Computed values

Ba2TiSe4 (space group P21/m), at 300 K
functional: r2SCAN+rVV10
lattice thermal conductivity along the a axis within a single 100 nm grain: 0.62 W m⁻¹ K⁻¹
lattice thermal conductivity along the b axis within a single 100 nm grain: 0.71 W m⁻¹ K⁻¹
intragrain lattice thermal conductivity along c for a grain size of 100 nm: 0.75 W m⁻¹ K⁻¹

Li2VF6 (space group P42/mnm), at 300 K
functional: r2SCAN+U
lattice thermal conductivity along the a axis within a single 100 nm grain: 2.7 W m⁻¹ K⁻¹
lattice thermal conductivity along the b axis within a single 100 nm grain: 2.7 W m⁻¹ K⁻¹
intragrain lattice thermal conductivity along c for a grain size of 100 nm: 2.1 W m⁻¹ K⁻¹